First-principles data

With r2SCAN+rVV10, we obtain for Nb2WMoCo8 (space group P3m1, no. 156) (remark: doubtful: a missing or small moment may come from starting with too little spin, or none) a ΔEf of 0.09 eV per atom.
Calculations on MgCoGa (space group P4/nmm, no. 129) with PET-OMat-S (machine-learned potential) yield a ΔEf of -0.18 eV per atom.
Calculations on Pt5Cu2Al7 (space group Cmmm) with r²SCAN yield a ΔEf of -0.82 eV per atom.
With GGA-PBEsol, we obtain for YPt2Al (space group P63/mmc, no. 194) a ΔEf of -1.17 eV per atom.
Calculations on MnFe4PdNi2 (space group Pmmm, no. 47) with MACE-MPA-0 (machine-learned potential) yield a ΔEf of 0.02 eV per atom.
Calculations on BaAg2Ga (space group R-3m, no. 166) with r2SCAN+D3(BJ) (remark: doubtful: it includes the strain energy of another functional's geometry) yield a ΔEf of -0.24 eV per atom.
With HSE, we obtain for ScFeC2 (space group P4/nmm, no. 129) (remark: doubtful) a ΔEf of -0.22 eV per atom.
Calculations on Sb3TeS2 (space group P-3m1, no. 164) with LDA (remark: doubtful: it includes the strain energy of another functional's geometry) yield a ΔEf of -0.27 eV per atom.
With PET-MAD-S 1.6 (machine-learned potential), we obtain for Rh4Zn3Bi (space group I4/mmm, no. 139) a ΔEf of -0.33 eV per atom.
Calculations on Nb2C3 (space group Cmcm, no. 63) with PET-MAD-S 1.6 (machine-learned potential) yield a ΔEf of 0.27 eV per atom.
Calculations on Ag3TlHfS4 (space group P-43m, no. 215) with HSE yield a ΔEf of -0.73 eV per atom.
Calculations on Au4TeSeS6 (space group P1, no. 1) with LDA (remark: doubtful: it includes the strain energy of another functional's geometry) yield a ΔEf of 0.07 eV per atom.
Calculations on MnAu2In (space group Pmmm, no. 47) with r²SCAN yield a ΔEf of -0.24 eV per atom.
Calculations on IrAgCu2Ga4 (space group P3m1, no. 156) with mBEEF (remark: doubtful: it includes the strain energy of another functional's geometry) yield a ΔEf of -0.20 eV per atom.
With GGA-PBEsol, we obtain for In3AlO (space group Pm-3m, no. 221) a ΔEf of -0.12 eV per atom.
With r2SCAN+D3(BJ), we obtain for In3GaTeSe3 (space group Pm, no. 6) (Pm ordering, 28% unlike pairs) (remark: doubtful: it includes the strain energy of another functional's geometry) a ΔEf of -0.57 eV per atom.
Calculations on WMo2SnSe8 (space group P3m1, no. 156) with rVV10 yield a ΔEf of -0.36 eV per atom.
With r²SCAN, we obtain for TaNb3As2P2 (space group Cm, no. 8) a ΔEf of -0.92 eV per atom.
With LAK, we obtain for PbZn4S3Se2 (space group R3m, no. 160) (remark: doubtful: it includes the strain energy of another functional's geometry) a ΔEf of -0.88 eV per atom.
With SevenNet-l3i5 (machine-learned potential), we obtain for Nb4Ga2GeC (space group P-3m1, no. 164) (remark: doubtful: it relaxed to a cell whose proportions differ from the given one's by over 8%) a ΔEf of -0.38 eV per atom.
With OFR2, we obtain for AgHg2AlSe4 (space group I-42m) (remark: doubtful: it includes the strain energy of another functional's geometry) a ΔEf of -0.43 eV per atom.
Calculations on Ag3In5 (space group Cm, no. 8) with GGA-PBEsol yield a ΔEf of 0.02 eV per atom.
With MACE-MPA-0 (machine-learned potential), we obtain for Nb4Mn2Ir4NiPtAl4 (space group I-42m, no. 121) a ΔEf of -0.58 eV per atom.
With GGA-PBEsol, we obtain for Cr3Ge (space group Fm-3m) a ΔEf of 0.03 eV per atom.